Y$_{2}$InCu (P4/mmm, no. 123), neutral Cu-on-In antisite, 32-atom cell, from the pure elements by DFT-PBEsol → ΔE$_{f}$ 0.5 eV